Crystal & Space group & System & Method & ¹²¹Sb isomer shift [mm/s] \\
\hline
La$_3$Sb$_2$Te & Immm & element: Sb & r2SCAN+rVV10, calibrated & 1.14 \\
half-Heusler NiMgSb & F-43m & element: Sb & r2SCAN, calibrated & 1.85 \\